Formula	Space group	System	Method	Remark	Workfunction [eV]	experimental value
Ir2Ni (110) surface	#71	13.0 Å film	HISS	-	5.33	-
Sc5GeTe4	I4/m	(100) surface, 9.1 Å film	HSE03	-	3.20	-
BaMg2Si2	I4/mmm	(100) surface, 13.8 Å film	HSEsol	-	3.18	-
VRhAs	-	(100) film, about 12 Å thick	GGA-PBEsol	doubtful	4.12	-
Ru2PtNiAl4 (110) surface	#123	8.5 Å film	r2SCAN+rVV10	-	4.96	-
KRh2P2 (101) surface	#139	7.4 Å film	r2SCAN+SOC	-	4.46	-
CeAgCd2	Fm-3m	(110) surface, 5.0 Å film	GGA-PBEsol	-	3.53	-
FeCo5 (10-10) surface	#164	13.6 Å film	HSE06 hybrid DFT	doubtful: the cells may differ in a second way, such as a distortion that only some of them made, so their differences needn't come from the stated change	4.68	-
Fe5Pt4Pd (110) surface	#10	9.2 Å film	vdW-DF	-	4.47	-
Co3Pt2Ni4 (110) surface	#12	9.7 Å film	GGA-PBEsol	-	4.90	-
Sn3AsTe2 (001) surface	#12	13.1 Å film	GGA-PBEsol	-	4.62	-
TaGa2Al (100) surface	#139	15.2 Å film	GGA-PBEsol	-	4.31	-
La4Pd2Sn5 (110) surface	#12	12.9 Å film	SOGGA	-	3.80	-
CrPd4 (110) surface	#87	8.6 Å film	r2SCAN meta-GGA	not the ground state	4.73	-
BaPdNiGa (11-20) surface	#160	6.4 Å film	MGGAC	-	3.03	-
Ta5Se2	#139	nanosheet, 2 layers	OFR2	-	3.78	-
ZrTaAg (100) surface	#129	6.8 Å film	r2SCAN meta-GGA	-	3.66	-
Nb6FeAs2 (10-10) surface	#189	6.1 Å film	HSE06 hybrid DFT	-	4.27	-
TaIr2	-	slab cut parallel to the (010) plane, about 12 Å thick, with Rh for the outermost Ir	r2SCAN meta-GGA	-	4.74	-
BaGdO2 (11-20) surface	#166	5.3 Å film	GGA-PBEsol	-	2.43	-
Lu2BiO2 (101) surface	#139	10.9 Å film	rMS-RPBEl	doubtful	2.39	-
PdNi	C2/m	(001) surface, 8.6 Å film	GGA-PBEsol	-	4.99	-
CaScNi2Al4 (010) surface	#38	4.0 Å film	GGA-PBEsol	-	3.59	-
LaIrAl (10-10) surface	#189	12.2 Å film	r2SCAN meta-GGA	-	2.43	-
Ca2Pd3Sb (10-10) surface	#194	9.7 Å film	GGA-PBEsol	-	3.01	-
Ag6Al (0001) surface	#148	4.7 Å film	GGA-PBEsol	-	4.55	-
YCu4Zn2 (101) surface	#139	7.8 Å film	vdW-DF3-opt1	-	4.78	-
Pd4Si	-	(101) film, about 9 Å thick, with Ag for the outermost Pd	HSEsol	-	4.44	-
Co3Cu4 (11-20) surface	#160	5.0 Å film	r2SCAN+rVV10	-	4.48	-
BaSnBi2	-	slab cut parallel to the (001) plane, about 9 Å thick (on the ordered crystal's own axes), with P for the outermost Bi	PBEsol+D3(BJ)	doubtful: the cells may differ in a second way, such as a distortion that only some of them made, so their differences needn't come from the stated change	3.70	-
Rb2TaCl6 (111) surface	#225	23.0 Å film	DFT-LDA	doubtful	3.62	-
super-Cmcm InSb (110) surface	-	8.7 Å film	r2SCAN+rVV10	doubtful: the cells may differ in a second way, such as a distortion that only some of them made, so their differences needn't come from the stated change	4.56	InSb (F-43m): work function = 4.75 eV (single crystal, (110) face, n-type)